DFT results

## additional H atom in a-Cu₅₀Zr₅₀, mean across simulation boxes, uncorrected for zero-point motion
r2SCAN meta-GGA results
remark: this method missed its lab check on diffusion barriers; a learned potential made the glass
energy change per atom on dissolving from H₂ gas into the most stable site: -0.95 eV

## reduced-density amorphous InGaZnO₄ (ρ = 5.24 g cm⁻³), Zn atom (neighbours O at 1.90, 1.95, 2.07 and 2.11 Å; H at 1.77 Å; nearest metal Ga at 2.91 Å; 1.77 Å from the defect) at interstitial H (charge 0; as H on metal; nearest metals Zn at 1.8 Å, In at 2.4 Å, Zn at 2.6 Å, In at 2.7 Å and Zn at 2.8 Å)
r2SCAN meta-GGA results
remark: a learned potential made the glass; the structure isn't a minimum in HSE06; the isotropic part lacks core polarization; this form is never the stable one in HSE06
isotropic ⁶⁷Zn hyperfine coupling constant: -77.6 MHz
smallest-magnitude principal value of the ⁶⁷Zn hyperfine tensor: -63.2 MHz
principal ⁶⁷Zn hyperfine coupling constant of intermediate magnitude: -72.0 MHz
zinc-67 principal hyperfine parameter A of largest magnitude: -97.6 MHz

## Lu₂Ni₃Si₅ [Ibam], relaxed using the r2SCAN functional, c the shortest axis and b the longest
r2SCAN + Boltzmann transport with a constant mean free path results
remark: this method missed its lab check
apparent Hall density at T = 295 K based on the magnitude of the average RH: 0.757 ×10²² cm⁻³
μ_Hall/ℓ (T = 295 K, MFP ℓ in nm): 3.57 cm2/V·s

## the gas-phase dissociative ionization e⁻ + SiH2(OtBu) → SiH2 + OtBu⁺ (rearranged) + 2 e⁻
PBE0-D3(BJ)//ωB97X-D3(BJ) results
remark: not checked against measurements
thermodynamic energy threshold E_thr at 0 K: 9.71 eV

## the gas-phase dissociative electron attachment e⁻ + Ru(tBu-dad) → Ru + tBu-dad⁻, tBu-dad: 1,4-di-tert-butyl-1,4-diazabutadiene
B2GP-PLYP-D3(BJ)//ωB97X-D3(BJ) results
remark: not checked against measurements; a ground state's spin is unsure; an atom's spin-orbit lowering may be too small
thermodynamic energy threshold E_thr at 0 K: 2.41 eV

## gallium antimonide, Te substituting for Sb (Te_Sb), net charge +1 e
HSE06 hybrid DFT results
on-site IFC of Te (isotropic): 6.8 eV/Å²

## gaseous TaF5, name: tantalum pentafluoride
ωB97M-V//ωB97X-D3(BJ) results
tantalum 5d content of the orbital containing the added electron in the relaxed negative ion: 61 %
tantalum 6s content of the orbital containing the added electron in the relaxed negative ion: 18 %
fluorine 2p content of the orbital containing the added electron in the relaxed negative ion: 15 %
weight of the relaxed anion's excess-electron orbital outside the span of the occupied free-atom shells: 6 %
RMS radius of the excess-electron orbital in the relaxed anion: 1.5 Å

## AlN [P63mc], recoiling Al atom, wurtzite structure, bonded to 4 N, 192-atom cell at 0 K, kicked along [-0.51 0.89 -0.38 -1], 42° from pointing at a bonded neighbour, on a line that passes 0.5 Å from the N atom 4.3 Å ahead, one trajectory after a recoil of 51.4 eV
RPBE on r2SCAN geometries results
remark: not checked against measurements
maximum potential energy along the trajectory relative to the perfect crystal: 35.05 eV

## Si₄O₅N₂/Si(001) interface, Si dangling bond (backed by three Si, a model of the Pb1 centre) near the interface, 1.0 Å into the Si from interface 2, total charge 0, reaction: Si-H + H′2 → Si-H′ + HH′
r2SCAN + harmonic transition-state theory results
remark: one path at one site in one model; an end point may not be fully relaxed; only H's modes are counted; no tunnelling; the same calculation in HSE06 missed its lab check
factor by which the forward reaction is faster with hydrogen than with deuterium at 125 °C: 3.3
factor by which the forward reaction is faster with hydrogen than with deuterium at 400 °C: 2.3
kH/kD for the reverse reaction at 125 °C: 3.3
kH/kD for the reverse reaction at 400 °C: 2.3

## solid-state GeBr₄, molecular crystal, space group Pa-3, 8 formula units per primitive cell
rev-vdW-DF2 results
average length of the Ge–Br bonds: 2.309 Å
closest approach of bromine atoms in different molecules: 3.82 Å

## SiMe3(NMe2) adsorbed on amorphous Si2N2O with 1.7 NH2, 3.4 OH and 3.4 NH per nm², molecular adsorption, coverage 0.85 nm⁻²
RPBE-D3//r2SCAN+rVV10 results
remark: not checked against measurements; one small patch, and a learned potential made the glass; the surface is metastable, as it has a lower form
adsorption energy E_ads (negative = exothermic): -0.80 eV

## reaction cyclo[CCHCHCHCHCH]* → CHCHCHCHCHC* on Ru/Si-terminated CsCl-type RuSi(110)
rev-vdW-DF2 results
remark: not checked against measurements
ΔrE for separately adsorbed species: 0.96 eV